{"formula": "cubic diamond (C)", "case": "substitutional Na atom, neutral, 3 unpaired electrons", "xc": "r2SCAN", "d_Na–C (4 nearest C) [angstrom]": 1.90}
{"formula": "4H-CSi", "sg": "P6₃mc, no. 186", "case": "Na-for-Si substitution, 4H polytype, quasi-cubic (k) Si site, charge -3", "xc": "PBEsol", "remark": "from a small supercell, whose images affect the defect strongly", "d_Na–C (3 nearest C) [angstrom]": 2.16, "longitudinal force constant ΦL(Na–C) for the 3 C atoms nearest to Na [eV/Å²]": 6.4, "4th shortest Na–C interatomic distance [angstrom]": 2.19, "Na–C stretching force constant for the 4th nearest C atom [eV/Å²]": 5.7}